| Formula | Symmetry | Case | Method | Remark | Substitution energy [eV] |
|---|---|---|---|---|---|
| In7P6Sb | Cm | point defect Pb_In (site 5 of 7), sublattice concentration 1/21 | SevenNet-0 (machine-learned potential) | - | 0.7 |
| ordered Sn0.5Ge0.5Se | P3m1 | point defect Li_Ge (site 2 of 3), sublattice concentration 1/9 | optB88-vdW | doubtful: it includes the strain energy of another functional's geometry | -1.3 |